DFT results

Within HSE06 ΔSCF on r²SCAN+rVV10 geometries, a surface O atom (bonded to H and Si, and to Hf of the adsorbate; donating an H bond to O; 0.1 Å below the adsorbate-free surface's top heavy atom) beside the adsorbed product of the step O-H* + HfI4 → O-HfI3* + HI on (101)-oriented α-cristobalite SiO₂ with a single-silanol surface concentration of 4.9 × 10¹⁴ cm⁻² (adsorbate coverage of 0.61 per nm²) (remark: its lab check passed, but had no case like this; the product may have lower forms) is found to have an O 1s core-electron binding energy (CEBE) from the adsorbate-free substrate's vacuum level on a scale anchored to one measured line of 539.17 eV and an oxygen 1s core-electron binding energy shift (ΔCEBE) from the same level in the substrate of 1.22 eV.